According to r²SCAN+rVV10 shifted to the HSE06 gap, C7H14ClN10O6Sm in P-1 (remark: 4f levels left out) has a direct absorption onset at α = 1 μm⁻¹ of 5.36 eV, a calculated absorption onset relative to the band gap of 0.02 eV, a direct absorption onset at α = 10 μm⁻¹ of 5.45 eV, an α_direct at λ = 589 nm of 0.00 per μm and an ideal PCE at 0.5 μm absorber thickness (direct transitions only) of 0.0 %.
At the r²SCAN shifted to the HSE06 gap level, potassium cadmium neptunium oxide (K2CdNp3O12) in C2/m, no. 12 shows a direct absorption onset at α = 1 μm⁻¹ of 2.91 eV, a calculated absorption onset relative to the band gap of 0.00 eV, a direct absorption onset at α = 10 μm⁻¹ of 4.24 eV, an α_direct at λ = 589 nm of 0.00 per μm and an ideal PCE at 0.5 μm absorber thickness (direct transitions only) of 1.3 %.
According to r²SCAN+U shifted to the HSE06 gap, CsF5MnOTi in Imma, no. 74 has a direct absorption onset at α = 1 μm⁻¹ of 3.42 eV, a calculated absorption onset relative to the band gap of 0.02 eV, a direct absorption onset at α = 10 μm⁻¹ of 5.00 eV, an α_direct at λ = 589 nm of 0.00 per μm and an ideal PCE at 0.5 μm absorber thickness (direct transitions only) of 1.2 %.
At the r²SCAN shifted to the HSE06 gap level, K2Li2NpO4 in C2/m shows a direct absorption onset at α = 1 μm⁻¹ of 4.56 eV, a calculated absorption onset relative to the band gap of 0.98 eV, a direct absorption onset at α = 10 μm⁻¹ of 4.61 eV, an α_direct at λ = 589 nm of 0.00 per μm and an ideal PCE at 0.5 μm absorber thickness (direct transitions only) of 0.1 %.
According to r²SCAN+U+rVV10 shifted to the HSE06 gap, lithium manganese tin bromide (Li2MnSnBr6) in R3, no. 146 has a direct absorption onset at α = 1 μm⁻¹ of 3.89 eV, a calculated absorption onset relative to the band gap of 0.15 eV, a direct absorption onset at α = 10 μm⁻¹ of 3.97 eV, an α_direct at λ = 589 nm of 0.00 per μm and an ideal PCE at 0.5 μm absorber thickness (direct transitions only) of 0.1 %.
According to r²SCAN+U shifted to the HSE06 gap, magnesium vanadium fluoride (MgVF6) in C2/m, no. 12 has a direct absorption onset at α = 1 μm⁻¹ of 3.34 eV, a calculated absorption onset relative to the band gap of 0.04 eV, a direct absorption onset at α = 10 μm⁻¹ of 6.20 eV, an α_direct at λ = 589 nm of 0.00 per μm and an ideal PCE at 0.5 μm absorber thickness (direct transitions only) of 1.0 %.
At the r²SCAN shifted to the HSE06 gap level, ordered Rb0.5Li0.5AcO2 in Cmcm, no. 63 shows a direct absorption onset at α = 1 μm⁻¹ of 4.92 eV, a calculated absorption onset relative to the band gap of 0.59 eV, a direct absorption onset at α = 10 μm⁻¹ of 5.71 eV, an α_direct at λ = 589 nm of 0.00 per μm and an ideal PCE at 0.5 μm absorber thickness (direct transitions only) of 0.0 %.
According to r²SCAN shifted to the HSE06 gap, magnesium tantalum oxide (Mg3Ta2O8) in C2/c, no. 15 has a direct absorption onset at α = 1 μm⁻¹ of 6.31 eV, a calculated absorption onset relative to the band gap of 0.05 eV, a direct absorption onset at α = 10 μm⁻¹ of 6.43 eV, an α_direct at λ = 589 nm of 0.00 per μm and an ideal PCE at 0.5 μm absorber thickness (direct transitions only) of 0.0 %.
According to r²SCAN shifted to the HSE06 gap, tetragonal CaO3Ti perovskite has a direct absorption onset at α = 1 μm⁻¹ of 3.99 eV, a calculated absorption onset relative to the band gap of 0.15 eV, a direct absorption onset at α = 10 μm⁻¹ of 4.18 eV, an α_direct at λ = 589 nm of 0.00 per μm and an ideal PCE at 0.5 μm absorber thickness (direct transitions only) of 0.0 %.
At the r²SCAN+U shifted to the HSE06 gap level, F6MgO2V2 in P1, no. 1 shows a direct absorption onset at α = 1 μm⁻¹ of 2.98 eV, a calculated absorption onset relative to the band gap of 0.24 eV, a direct absorption onset at α = 10 μm⁻¹ of 3.63 eV, an α_direct at λ = 589 nm of 0.00 per μm and an ideal PCE at 0.5 μm absorber thickness (direct transitions only) of 3.5 %.
According to r²SCAN+rVV10 shifted to the HSE06 gap, AlBCs2S4 in Fddd, no. 70 has a direct absorption onset at α = 1 μm⁻¹ of 4.89 eV, a calculated absorption onset relative to the band gap of 0.66 eV, a direct absorption onset at α = 10 μm⁻¹ of 5.67 eV, an α_direct at λ = 589 nm of 0.00 per μm and an ideal PCE at 0.5 μm absorber thickness (direct transitions only) of 0.0 %.
At the r²SCAN+rVV10 shifted to the HSE06 gap level, aluminum chloride (AlCl4) in C2/m, no. 12 shows a direct absorption onset at α = 1 μm⁻¹ of 4.98 eV, a calculated absorption onset relative to the band gap of 0.87 eV, a direct absorption onset at α = 10 μm⁻¹ of 7.98 eV, an α_direct at λ = 589 nm of 0.00 per μm and an ideal PCE at 0.5 μm absorber thickness (direct transitions only) of 0.0 %.
At the r²SCAN+rVV10 shifted to the HSE06 gap level, C5H13N3O5 in P21, no. 4 shows a direct absorption onset at α = 1 μm⁻¹ of 5.97 eV, a calculated absorption onset relative to the band gap of 0.43 eV, a direct absorption onset at α = 10 μm⁻¹ of 6.92 eV, an α_direct at λ = 589 nm of 0.00 per μm and an ideal PCE at 0.5 μm absorber thickness (direct transitions only) of 0.0 %.
At the r²SCAN+rVV10 shifted to the HSE06 gap level, C10H14N2O5 in P1, no. 1 shows a direct absorption onset at α = 1 μm⁻¹ of 4.45 eV, a calculated absorption onset relative to the band gap of 0.01 eV, a direct absorption onset at α = 10 μm⁻¹ of 4.49 eV, an α_direct at λ = 589 nm of 0.00 per μm and an ideal PCE at 0.5 μm absorber thickness (direct transitions only) of 0.0 %.
According to r²SCAN+U shifted to the HSE06 gap, BrCl2MnNa in Cmcm, no. 63 has a direct absorption onset at α = 1 μm⁻¹ of 5.29 eV, a calculated absorption onset relative to the band gap of 0.49 eV, a direct absorption onset at α = 10 μm⁻¹ of 5.53 eV, an α_direct at λ = 589 nm of 0.00 per μm and an ideal PCE at 0.5 μm absorber thickness (direct transitions only) of 0.0 %.
According to r²SCAN+rVV10 shifted to the HSE06 gap, C7H7N2NdO8 in P-1, no. 2 (remark: 4f levels left out) has a direct absorption onset at α = 1 μm⁻¹ of 4.53 eV, a calculated absorption onset relative to the band gap of 0.11 eV, a direct absorption onset at α = 10 μm⁻¹ of 5.10 eV, an α_direct at λ = 589 nm of 0.00 per μm and an ideal PCE at 0.5 μm absorber thickness (direct transitions only) of 0.0 %.
At the r²SCAN+rVV10 shifted to the HSE06 gap level, Ba2Br6Ge in P21/c, no. 14 shows a direct absorption onset at α = 1 μm⁻¹ of 4.06 eV, a calculated absorption onset relative to the band gap of 0.24 eV, a direct absorption onset at α = 10 μm⁻¹ of 4.26 eV, an α_direct at λ = 589 nm of 0.00 per μm and an ideal PCE at 0.5 μm absorber thickness (direct transitions only) of 0.0 %.
According to r²SCAN+U+rVV10 shifted to the HSE06 gap, Na2VCl5 in C2/m has a direct absorption onset at α = 1 μm⁻¹ of 3.01 eV, a calculated absorption onset relative to the band gap of 0.03 eV, a direct absorption onset at α = 10 μm⁻¹ of 4.14 eV, an α_direct at λ = 589 nm of 0.00 per μm and an ideal PCE at 0.5 μm absorber thickness (direct transitions only) of 1.5 %.
At the r²SCAN+rVV10 shifted to the HSE06 gap level, BrClCs4F2 in P2/m, no. 10 shows a direct absorption onset at α = 1 μm⁻¹ of 6.04 eV, a calculated absorption onset relative to the band gap of 0.17 eV, a direct absorption onset at α = 10 μm⁻¹ of 6.64 eV, an α_direct at λ = 589 nm of 0.00 per μm and an ideal PCE at 0.5 μm absorber thickness (direct transitions only) of 0.0 %.
At the r²SCAN shifted to the HSE06 gap level, HO6SrTeV in P21/c, no. 14 shows a direct absorption onset at α = 1 μm⁻¹ of 4.70 eV, a calculated absorption onset relative to the band gap of 0.02 eV, a direct absorption onset at α = 10 μm⁻¹ of 4.76 eV, an α_direct at λ = 589 nm of 0.00 per μm and an ideal PCE at 0.5 μm absorber thickness (direct transitions only) of 0.0 %.
At the r²SCAN shifted to the HSE06 gap level, BaO8P2Zn2 in R-3, no. 148 shows a direct absorption onset at α = 1 μm⁻¹ of 7.22 eV, a calculated absorption onset relative to the band gap of 1.09 eV, a direct absorption onset at α = 10 μm⁻¹ of 7.84 eV, an α_direct at λ = 589 nm of 0.00 per μm and an ideal PCE at 0.5 μm absorber thickness (direct transitions only) of 0.0 %.
At the r²SCAN+rVV10 shifted to the HSE06 gap level, C5H6CdCl3N3O2 in C2/c, no. 15 shows a direct absorption onset at α = 1 μm⁻¹ of 3.37 eV, a calculated absorption onset relative to the band gap of 0.00 eV, a direct absorption onset at α = 10 μm⁻¹ of 3.53 eV, an α_direct at λ = 589 nm of 0.00 per μm and an ideal PCE at 0.5 μm absorber thickness (direct transitions only) of 1.9 %.
According to r²SCAN+rVV10 shifted to the HSE06 gap, Br6KPbSb in P-31c, no. 163 has a direct absorption onset at α = 1 μm⁻¹ of 3.54 eV, a calculated absorption onset relative to the band gap of 0.09 eV, a direct absorption onset at α = 10 μm⁻¹ of 3.74 eV, an α_direct at λ = 589 nm of 0.00 per μm and an ideal PCE at 0.5 μm absorber thickness (direct transitions only) of 1.1 %.
At the r²SCAN+rVV10 shifted to the HSE06 gap level, C14H10F2N2 in P21/c, no. 14 shows a direct absorption onset at α = 1 μm⁻¹ of 3.07 eV, a calculated absorption onset relative to the band gap of 0.00 eV, a direct absorption onset at α = 10 μm⁻¹ of 3.12 eV, an α_direct at λ = 589 nm of 0.00 per μm and an ideal PCE at 0.5 μm absorber thickness (direct transitions only) of 3.8 %.
At the r²SCAN+rVV10 shifted to the HSE06 gap level, Hg3(SeO4)(TeO3)2 in P21 shows a direct absorption onset at α = 1 μm⁻¹ of 3.67 eV, a calculated absorption onset relative to the band gap of 0.02 eV, a direct absorption onset at α = 10 μm⁻¹ of 4.06 eV, an α_direct at λ = 589 nm of 0.00 per μm and an ideal PCE at 0.5 μm absorber thickness (direct transitions only) of 0.6 %.
According to r²SCAN shifted to the HSE06 gap, Ba3ZnTa2O9 in P-3m1 has a direct absorption onset at α = 1 μm⁻¹ of 5.26 eV, a calculated absorption onset relative to the band gap of 0.27 eV, a direct absorption onset at α = 10 μm⁻¹ of 5.46 eV, an α_direct at λ = 589 nm of 0.00 per μm and an ideal PCE at 0.5 μm absorber thickness (direct transitions only) of 0.0 %.
According to r²SCAN+U shifted to the HSE06 gap, Fe5Li5O24Si7 in P1, no. 1 has a direct absorption onset at α = 1 μm⁻¹ of 4.57 eV, a calculated absorption onset relative to the band gap of 0.40 eV, a direct absorption onset at α = 10 μm⁻¹ of 4.86 eV, an α_direct at λ = 589 nm of 0.00 per μm and an ideal PCE at 0.5 μm absorber thickness (direct transitions only) of 0.0 %.
At the r²SCAN shifted to the HSE06 gap level, GdSc3(BO3)4 in P-1 shows a direct absorption onset at α = 1 μm⁻¹ of 6.32 eV, a calculated absorption onset relative to the band gap of 0.18 eV, a direct absorption onset at α = 10 μm⁻¹ of 6.76 eV, an α_direct at λ = 589 nm of 0.00 per μm and an ideal PCE at 0.5 μm absorber thickness (direct transitions only) of 0.0 %.
At the r²SCAN shifted to the HSE06 gap level, sodium strontium chloride (Na5SrCl7) in Cmcm, no. 63 shows a direct absorption onset at α = 1 μm⁻¹ of 6.57 eV, a calculated absorption onset relative to the band gap of 0.08 eV, a direct absorption onset at α = 10 μm⁻¹ of 7.20 eV, an α_direct at λ = 589 nm of 0.00 per μm and an ideal PCE at 0.5 μm absorber thickness (direct transitions only) of 0.0 %.
At the r²SCAN shifted to the HSE06 gap level, K3ErSb2O6 in P-3m1 (remark: 4f levels left out) shows a direct absorption onset at α = 1 μm⁻¹ of 4.28 eV, a calculated absorption onset relative to the band gap of 0.49 eV, a direct absorption onset at α = 10 μm⁻¹ of 4.41 eV, an α_direct at λ = 589 nm of 0.00 per μm and an ideal PCE at 0.5 μm absorber thickness (direct transitions only) of 0.0 %.
According to r²SCAN+rVV10 shifted to the HSE06 gap, CdSb2H4F16 in P-1 has a direct absorption onset at α = 1 μm⁻¹ of 7.38 eV, a calculated absorption onset relative to the band gap of 0.39 eV, a direct absorption onset at α = 10 μm⁻¹ of 7.87 eV, an α_direct at λ = 589 nm of 0.00 per μm and an ideal PCE at 0.5 μm absorber thickness (direct transitions only) of 0.0 %.
At the r²SCAN+U shifted to the HSE06 gap level, sodium tin molybdenum fluoride (NaSnMoF6) in P-31c, no. 163 shows a direct absorption onset at α = 1 μm⁻¹ of 3.98 eV, a calculated absorption onset relative to the band gap of 0.23 eV, a direct absorption onset at α = 10 μm⁻¹ of 4.48 eV, an α_direct at λ = 589 nm of 0.00 per μm and an ideal PCE at 0.5 μm absorber thickness (direct transitions only) of 0.1 %.